Calculated properties

At the GGA-PBEsol level, Li2Sr2CTe (Pmn21, orthorhombic) (under uniaxial strain of -0.8% in the [100] direction) shows an effective mass of electrons of 0.19 m0.

At the GGA-PBEsol level, ordered In0.5Al0.5As (Pmn21, orthorhombic) shows an effective mass of electrons of 0.06 m0.